CCr<sub>3</sub>N<sub>3</sub>Ta in P3m1, +0.8% uniaxial strain parallel to [0001]
functional: PET-MAD-S 1.6 (machine-learned potential)
energy relative to the unstrained structure: 1.113 meV/atom
tension-positive uniaxial stress: 4.880 GPa

La2AuZn in P4/mmm, +0.8% biaxial strain in the (001) plane
functional: DFT-PBE
lattice constant a: 3.825 Å
unit-cell parameter c: 7.409 Å
ρ: 8.277 g cm⁻³
average nearest-neighbor distance ⟨d<sub>NN</sub>⟩: 3.277 Å
shortest Zn–neighbor distance in the first coordination shell: 3.276 Å
longest Zn bond length in the first coordination shell: 3.276 Å

NaH in Fm-3m
functional: GW (G0W0 from PBE)
calculated band gap: 6.07 eV

SSb<sub>2</sub>SeTe, 2D slab, biaxial in-plane strain ε = +4.5%
functional: PBE+D3(BJ)
remark: doubtful
electron affinity χ: 4.57 eV